DFT results

N2H4 adsorbed on H-terminated 4H-SiC(0001), with one H on each top Si atom, intact molecule, surface coverage 1.02 nm^-2
functional: r²SCAN+rVV10
surface deformation energy: 0.00 eV
adsorbate distortion energy: -0.01 eV
interaction energy (E_int) of the distorted fragments, adsorbate and surface: -0.18 eV
non-local van der Waals contribution to the adsorption energy: -0.12 eV
ΔZPE of adsorption: 0.02 eV
largest harmonic wavenumber of the adsorbed species: 3543 cm^-1

gaseous CdI2⁻, doublet, anion of: cadmium diiodide
functional: ωB97X-D3(BJ)
Cd–I distance (center to ligand): 2.779 angstrom
I–Cd–I angle: 119 °

gaseous Sr(allyl), name: (allyl)strontium
functional: binary-encounter-Bethe (BEB) theory on Hartree-Fock orbitals with an ωB97M-V threshold
remark: not checked against measurements
maximum total ionisation cross section by electron impact: 13.4 Å²
incident electron energy at maximum ionization cross section: 50 eV

InGaZnO4 with an amorphous structure, Ga atom (bonded to 4 O; 2.92 Å from the defect) at interstitial H (charge -1; as H on metal; nearest metals Ga at 1.5 Å, Zn at 2.3 Å, Ga at 2.5 Å, Ga at 2.9 Å and Zn at 3.0 Å)
functional: HSE06 on r²SCAN geometries
remark: such values missed their lab check; a learned potential made the glass; the structure isn't a minimum in HSE06; usually not the lowest form at this charge
⁷¹Ga quadrupole coupling constant (C_Q): -14.9 MHz

tetragonal (P42/nmc) ZrO2 with Al on 6.25% of the cation sites and V on 6.25% of the cation sites, stress-free, one quasi-random Zr28Al2V2O64 cell
functional: PBEsol
remark: not checked against measurements; the tetragonal cell is distorted, and is tetragonal only on average
one third of the trace of the optical dielectric tensor: 5.51

SiH4 adsorbed on bare Pt(111), coverage 0.94 per nm², reacted: split into SiH (on Pt) and 3 × H (on Pt), 3 Si-H bonds opened
functional: rev-vdW-DF2
remark: the same calculation in r2SCAN+rVV10 missed its lab check
reactive chemisorption energy, gas-phase reference (negative = exothermic): -3.33 eV

Zn4La (space group Cmcm), r²SCAN geometry, c < a < b setting
functional: HSE06
specific Sharvin conductance, (111) plane: 0.450 ×10¹⁵ S/m²

interstitial H near the interface of SiO2 on Si(001) (model 3), 8.3 Å into the Si from interface 1, bonded to 2 Si at charge +1, bonded to 1 Si at charge -1
functional: HSE06
remark: one site in one model; a metastable level; this method missed its lab check
defect level (+1/0) above EV of silicon: 0.86 eV
trap level depth Ec − Et for the +1/0 transition, relative to Ec of silicon: 0.26 eV
defect level (+1/0) above EV of a-SiO2: 4.27 eV
trap level (+1/0) below EC of a-SiO2: 3.20 eV
defect level (0/-1) above EV of silicon: 0.65 eV
trap level depth Ec − Et for the 0/-1 transition, relative to Ec of silicon: 0.47 eV

gaseous CoCp(C2H4)2, name: (cyclopentadienyl)bis(ethylene)cobalt
functional: B2GP-PLYP-D3(BJ)//ωB97X-D3(BJ)
remark: not checked against measurements; the double hybrid and the other functionals disagree; spin-contaminated
adiabatic ionisation potential (AIP): 7.62 eV

Rh(211) surface reaction step Al(CH3)3(s) + RhCl(CO)2(s) → Al(CH3)3Cl(s) + Rh(CO)2(s), with (s) denoting an adsorbed surface species
functional: rev-vdW-DF2
remark: this method puts whole depositions too far uphill; a pose with a barely broken bond is lower
ΔEr (each adsorbed species calculated separately): 0.76 eV

diamond cubic Si (space group Fd-3m), Sb on Si's site next to interstitial N, charge 0, atom: Si with 1 N at 1.79 Å, 3 Si at 2.27 to 2.34 Å and 1 Sb at 2.78 Å, 1.8 Å from the defect
functional: HSE06 ΔSCF on r²SCAN geometries
remark: such values missed their lab check; one k-point can split like atoms by about 0.3 eV; the frozen core may make Si's shifts 10 to 20% too large
Si 2p core-level binding energy shift from the defect-free crystal: 0.37 eV

wurtzite CdS (space group P63mc), interstitial Cl, with the pure elements as reservoirs
functional: HSE06
remark: a lower state may be missing; not checked against measurements
midgap formation energy: 1.33 eV
stable charge state q at midgap EF: 1 e
defect formation energy at the valence band maximum (q = +1): 0.22 eV
defect formation energy at the valence band maximum (q = -1): 2.47 eV